Calculated properties

r²SCAN run on GaSc₂N₃ (P4/mmm), in the unit cell of Sc₂AlN₃ finished: bulk modulus = 243 GPa
GGA-PBE run on B2AsSb (P3m1), -2.4% biaxial strain in the (0001) plane, other dimensions held finished: E_strain = 19.25 meV per atom, average in-plane stress (tensile positive) = -8.181 GPa